| Crystal | Case | Method | Remark | Shortest distance from the molecule's F to an inhibitor's H [Å] | z(Mo, precursor) − z(top heavy atom, undisturbed layer) [Å] | Bader net charge of the adsorbate [e] |
|---|---|---|---|---|---|---|
| bare molybdenum(110) | MoF6 adsorbed on a full inhibitor layer of trimethoxy(propyl)silane (bound by Si(nPr)(OMe)3 → SiC5H13O2* + CH2O* + ½ H2; 2.0 per nm²), 1.54 nm² surface unit cell | r2SCAN+rVV10 | it binds more strongly between the inhibitors; the adsorbed precursor is ionized, so this holds only at about one per cell | 2.16 | 0.1 | -0.97 |